Calculated properties

Ba1 Si2 (C2/m, #12), gallium incorporated on the silicon sublattice (site 2 of 2), 1 out of 16
functional: optPBE-vdW
remark: doubtful: the average over energy may be far from the value at the Fermi level itself, and can even change the other way
density of states within about 0.4 eV of the Fermi level: 0.385 states/eV per atom